Computed values

| crystal | symmetry | system | method | remark | result |
|---|---|---|---|---|---|
| InAl2BP4 | P3m1 | +0.75% uniaxial strain along [0001] | PET-OMAD-S (machine-learned potential) | - | energy relative to the unstrained cell 0.627 meV/atom; uniaxial stress, positive in tension 1.372 GPa |
| A15 PbV₃ | - | -0.8% uniaxial deformation along [111] | SevenNet-0 (machine-learned potential) | - | energy relative to the unstrained cell 0.198 meV/atom; uniaxial stress, positive in tension -0.502 GPa |
| TaHfSr₂O₆ | P4/mmm | [001], [110] shear strain component = +4.5% | PET-OMat-S (machine-learned potential) | - | energy relative to the unstrained cell 5.019 meV/atom; shear stress 2.640 GPa |
| PtPdNi2Si4 | Pm | +1% biaxial strain in the (100) plane | CHGNet 0.3.0 (machine-learned potential) | - | energy relative to the unstrained cell 0.772 meV/atom; mean in-plane stress, positive in tension 0.959 GPa |
| tetragonal spinel V₂ZnO₄ | - | [110] axis strained by +2.4%, remaining dimensions unchanged | PET-OMat-S (machine-learned potential) | doubtful | energy relative to the unstrained cell 4.118 meV/atom; uniaxial stress, positive in tension 4.747 GPa |
| ordered CoAgIn₁.₅Al₁.₅ | Pm | -1.5% isotropic strain within the (001) plane | PET-OMat-S (machine-learned potential) | - | energy relative to the unstrained cell 3.328 meV/atom; mean in-plane stress, positive in tension -1.946 GPa |
| Re₂PbO₆ | R3̄m | -1.2% uniaxial deformation along [0001] | DFT (PBE) | doubtful | energy relative to the unstrained cell 2.587 meV/atom |
| ordered W₀.₅Mo₀.₅Te₂ | - | freestanding sheet, both in-plane lattice constants changed by +1.6% | Stillinger-Weber (force field) | - | energy relative to the unstrained cell 6.014 meV/atom; mean in-plane stress, positive in tension 1.579 N/m |
| Sn₂HfSe₆ | - | freestanding sheet, both in-plane lattice constants changed by -0.75% | PET-MAD-S 1.6 (machine-learned potential) | - | energy relative to the unstrained cell 1.183 meV/atom; mean in-plane stress, positive in tension -0.604 N/m |
| Sc2InAlN4 | Cmmm | -2% uniaxial strain along [100] | MACE-MPA-0 (machine-learned potential) | - | energy relative to the unstrained cell 5.210 meV/atom; uniaxial stress, positive in tension -7.578 GPa |
| ordered Sn₀.₂Ge₀.₈Se₀.₂Te₀.₈ | Cm | -1% isotropic strain within the (100) plane | r²SCAN+rVV10 | - | energy relative to the unstrained cell 1.055 meV/atom; mean in-plane stress, positive in tension -0.619 GPa |
| Ge5Si3 | P3m1 | +1% uniaxial strain along [11-20], other dimensions held | Tersoff (force field) | - | energy relative to the unstrained cell 1.099 meV/atom; uniaxial stress, positive in tension 1.614 GPa |
| MoTaN | P4/nmm | -2.25% isotropic strain within the (110) plane | MACE-MPA-0 (machine-learned potential) | - | energy relative to the unstrained cell 20.77 meV/atom; mean in-plane stress, positive in tension -12.84 GPa |
| ordered ScIn₀.₅Ga₀.₅O₃ | P3̄m1 | -2% isotropic strain within the (0001) plane | SevenNet-0 (machine-learned potential) | - | energy relative to the unstrained cell 12.58 meV/atom; mean in-plane stress, positive in tension -8.243 GPa |
| h-Al₂Ti | - | +1.2% uniaxial deformation along [100] | PET-OMat-S (machine-learned potential) | - | energy relative to the unstrained cell 1.053 meV/atom; uniaxial stress, positive in tension 1.732 GPa |
| Ni₂La₂I | P6̄m2 | -2.25% biaxial strain parallel to (112̄0), zero out-of-plane strain | MACE-MPA-0 (machine-learned potential) | - | energy relative to the unstrained cell 7.718 meV/atom; mean in-plane stress, positive in tension -2.205 GPa |
| ordered Hf₀.₅Ti₀.₅Si | Pmn2₁ | +1% uniaxial deformation along [100] | SevenNet-0 (machine-learned potential) | - | energy relative to the unstrained cell 0.587 meV/atom; uniaxial stress, positive in tension 1.185 GPa |
| ordered ZnZr₀.₅Ti₀.₅O₃ | C2/m | +1% isotropic strain within the (001) plane | DFT (PBE) | - | energy relative to the unstrained cell 1.729 meV/atom; mean in-plane stress, positive in tension 2.145 GPa |
| In₂Hg₃S₆ | P3m1 | +2% uniaxial deformation along [112̄0] | vdW-DF2 | - | energy relative to the unstrained cell 0.855 meV/atom; uniaxial stress, positive in tension 0.482 GPa |
| ordered Sn₀.₄Si₀.₆C | Cm | -1.2% uniaxial deformation along [010] | DFT (PBE) | - | energy relative to the unstrained cell 2.014 meV/atom; uniaxial stress, positive in tension -4.091 GPa |
| Ge₂Bi₂Te₅ | Cm | +2% isotropic strain within the (010) plane | DFT (PBE) | - | energy relative to the unstrained cell 3.708 meV/atom; mean in-plane stress, positive in tension 0.904 GPa |
| Sn2Ge3Se3Te2 | R3m | +1.2% uniaxial strain along [010] | DFT (PBE) | - | energy relative to the unstrained cell 0.589 meV/atom; uniaxial stress, positive in tension 0.626 GPa |
| ordered W₀.₅Mo₀.₅Se₁.₇₅Te₀.₂₅ | P3m1 | -4.5% biaxial strain parallel to (0001), zero out-of-plane strain | GFN1-xTB (tight binding) | - | energy relative to the unstrained cell 48.29 meV/atom; mean in-plane stress, positive in tension -10.05 GPa |
| ordered CdS₀.₅Se₀.₅ | Pmn2₁ | [100], [010] shear strain component = +1.2% | PET-MAD-S 1.6 (machine-learned potential) | - | energy relative to the unstrained cell 0.196 meV/atom; shear stress 0.188 GPa |
| NbSSe | P6̄m2 | +3% uniaxial deformation along [0001] | PBE+D3(BJ) | - | energy relative to the unstrained cell 2.650 meV/atom; uniaxial stress, positive in tension 1.527 GPa |
| ordered HfSn₀.₅Si₀.₅O₄ | I4̄m2 | +4.5% isotropic strain within the (100) plane | DFT (PBEsol) | - | energy relative to the unstrained cell 49.09 meV/atom; mean in-plane stress, positive in tension 13.75 GPa |
| ordered SnGe₀.₅Si₁.₅N₄ | Pm | +3.6% biaxial strain parallel to (001), zero out-of-plane strain | SevenNet-l3i5 (machine-learned potential) | - | energy relative to the unstrained cell 34.40 meV/atom; mean in-plane stress, positive in tension 11.24 GPa |
| ordered PtS₀.₅Se₁.₅ | - | freestanding sheet, both in-plane lattice constants changed by +2% | DFT (PBEsol) | - | energy relative to the unstrained cell 9.027 meV/atom; mean in-plane stress, positive in tension 1.869 N/m |
| V₂STe₂ | P3m1 | -3.6% isotropic strain within the (0001) plane | MACE-MPA-0 (machine-learned potential) | - | energy relative to the unstrained cell 21.88 meV/atom; mean in-plane stress, positive in tension -4.232 GPa |
| Sn₃HfSe₈ | I4̄2m | +1.5% biaxial strain parallel to (001), zero out-of-plane strain | PET-OMAD-S (machine-learned potential) | - | energy relative to the unstrained cell 5.423 meV/atom; mean in-plane stress, positive in tension 2.243 GPa |
| scandium aluminate | R32 | [0001] axis strained by +1.5%, remaining dimensions unchanged | DFT (PBEsol) | - | energy relative to the unstrained cell 2.073 meV/atom; uniaxial stress, positive in tension 4.712 GPa |
| LaYAl2O6 | R32 | +5.4% shear strain between [1-100] and [0001] | MACE-MPA-0+D3(BJ) (machine-learned potential) | - | energy relative to the unstrained cell 8.844 meV/atom; shear stress 5.449 GPa |